Calculated properties

CuIn4 (Ccce), (110) surface, 8.2 Å film by LDA => workfunction 4.16 eV